First-principles data

Compound  Space group  System  experimental value  Theory  Result
Al<sub>5</sub>SnAs<sub>3</sub>Te  #8  -  -  r2SCAN meta-GGA  crystal density 3.92 g/cm^3; formation energy ΔE<sub>cp</sub> relative to the most competing phases 81 meV atom⁻¹; E<sub>coh</sub> 3.60 eV atom⁻¹
SrAgAsS<sub>3</sub>  #31  -  -  r2SCAN meta-GGA  crystal density 3.99 g/cm^3; E<sub>coh</sub> 3.67 eV atom⁻¹
Mg<sub>2</sub>NiO<sub>4</sub>  #65  -  -  r2SCAN+U  crystal density 4.07 g/cm^3; formation energy ΔE<sub>cp</sub> relative to the most competing phases 4 meV atom⁻¹
Sc<sub>5</sub>HfTaN<sub>8</sub>  #71  -  -  r2SCAN meta-GGA  crystal density 6.42 g/cm^3; formation energy ΔE<sub>cp</sub> relative to the most competing phases 57 meV atom⁻¹; E<sub>coh</sub> 6.77 eV atom⁻¹
NaPt8Si6  P4/mmm  -  -  r2SCAN meta-GGA  crystal density 11.49 g/cm^3; E<sub>coh</sub> 5.64 eV atom⁻¹; Fermi-level density of states 0.243 per eV per atom
CsLuO<sub>2</sub>  #194  -  CsLuO2 (phase not stated): density = 7.8 g/cm³  r2SCAN meta-GGA  crystal density 8.00 g/cm^3; formation energy ΔE<sub>cp</sub> relative to the most competing phases 5 meV atom⁻¹; E<sub>coh</sub> 5.54 eV atom⁻¹
Li4YbMg4  I4/mmm  -  -  r2SCAN meta-GGA  crystal density 2.39 g/cm^3; formation energy ΔE<sub>cp</sub> relative to the most competing phases 55 meV atom⁻¹; E<sub>coh</sub> 1.70 eV atom⁻¹; Fermi-level density of states 0.52 per eV per atom
Sn<sub>2</sub>(BF<sub>4</sub>)F<sub>3</sub>  #11  NM calculation  -  r2SCAN+rVV10  crystal density 4.20 g/cm^3; E<sub>coh</sub> 4.67 eV atom⁻¹
Sr<sub>9</sub>Bi<sub>3</sub>Ir<sub>8</sub>O<sub>36</sub>  #146  -  -  r2SCAN meta-GGA  crystal density 6.80 g/cm^3; formation energy ΔE<sub>cp</sub> relative to the most competing phases 73 meV atom⁻¹; E<sub>coh</sub> 4.89 eV atom⁻¹
LiMoN<sub>2</sub>  #194  -  -  r2SCAN meta-GGA  crystal density 5.72 g/cm^3; formation energy ΔE<sub>cp</sub> relative to the most competing phases 98 meV atom⁻¹; E<sub>coh</sub> 4.84 eV atom⁻¹; Fermi-level density of states 0.54 per eV per atom
barium magnesium carbonate  #166  -  BaMg(CO3)2 (norsethite): density = 3.84 g/cm³ (calculated from X-ray cell)  r2SCAN meta-GGA  crystal density 3.86 g/cm^3; formation energy ΔE<sub>cp</sub> relative to the most competing phases 2 meV atom⁻¹; E<sub>coh</sub> 5.93 eV atom⁻¹
Zr<sub>4</sub>CuAl<sub>7</sub>  #164  -  -  r2SCAN meta-GGA  crystal density 4.95 g/cm^3; formation energy ΔE<sub>cp</sub> relative to the most competing phases -1 meV atom⁻¹; E<sub>coh</sub> 4.91 eV atom⁻¹; Fermi-level density of states 0.48 per eV per atom
FeNi<sub>4</sub>N  #65  -  -  r2SCAN meta-GGA  crystal density 8.20 g/cm^3; formation energy ΔE<sub>cp</sub> relative to the most competing phases 118 meV atom⁻¹; E<sub>coh</sub> 4.65 eV atom⁻¹; Fermi-level density of states 0.78 per eV per atom
La15Ni9O32  P1  -  -  r2SCAN+U  crystal density 6.85 g/cm^3; formation energy ΔE<sub>cp</sub> relative to the most competing phases 37 meV atom⁻¹; Fermi-level density of states 0.02 per eV per atom
PdRuSbTe<sub>3</sub>  #4  -  -  r2SCAN+rVV10  crystal density 8.27 g/cm^3; formation energy ΔE<sub>cp</sub> relative to the most competing phases 60 meV atom⁻¹; E<sub>coh</sub> 3.91 eV atom⁻¹; Fermi-level density of states 0.32 per eV per atom
Ca5Ga6O14  Cm  -  -  r2SCAN meta-GGA  crystal density 4.13 g/cm^3; formation energy ΔE<sub>cp</sub> relative to the most competing phases 4 meV atom⁻¹; E<sub>coh</sub> 5.28 eV atom⁻¹
Sc2Pt  Pnma  -  -  r2SCAN meta-GGA  crystal density 7.75 g/cm^3; formation energy ΔE<sub>cp</sub> relative to the most competing phases -56 meV atom⁻¹; E<sub>coh</sub> 5.63 eV atom⁻¹; Fermi-level density of states 0.96 per eV per atom
KBiO3  Pn-3  -  -  BEEF-vdW  crystal density 5.48 g/cm^3; formation energy ΔE<sub>cp</sub> relative to the most competing phases 26 meV atom⁻¹
Pt<sub>3</sub>Ag<sub>2</sub>Au<sub>4</sub>  #8  -  -  r2SCAN meta-GGA  crystal density 17.60 g/cm^3; formation energy ΔE<sub>cp</sub> relative to the most competing phases 72 meV atom⁻¹; E<sub>coh</sub> 4.03 eV atom⁻¹; Fermi-level density of states 0.32 per eV per atom
Sr15Ti16SnO48  Fmm2  no spin  -  HSE06 hybrid DFT  crystal density 5.16 g/cm^3
Zn<sub>5</sub>Sn<sub>3</sub>P<sub>6</sub>Te<sub>2</sub>  #217  -  -  r2SCAN meta-GGA  crystal density 4.88 g/cm^3; formation energy ΔE<sub>cp</sub> relative to the most competing phases 12 meV atom⁻¹; E<sub>coh</sub> 2.96 eV atom⁻¹
Ba4SrH4(CN2)3  R-3m  -  -  r2SCAN meta-GGA  crystal density 3.54 g/cm^3; formation energy ΔE<sub>cp</sub> relative to the most competing phases 33 meV atom⁻¹; E<sub>coh</sub> 4.75 eV atom⁻¹
RuRhGe<sub>3</sub>  #116  -  -  r2SCAN meta-GGA  crystal density 9.02 g/cm^3; formation energy ΔE<sub>cp</sub> relative to the most competing phases 113 meV atom⁻¹; E<sub>coh</sub> 4.96 eV atom⁻¹; Fermi-level density of states 0.62 per eV per atom
In<sub>4</sub>Sn<sub>3</sub>Ta<sub>3</sub>S<sub>20</sub>  #6  -  -  r2SCAN meta-GGA  crystal density 4.59 g/cm^3; formation energy ΔE<sub>cp</sub> relative to the most competing phases 96 meV atom⁻¹; E<sub>coh</sub> 4.09 eV atom⁻¹; Fermi-level density of states 0.37 per eV per atom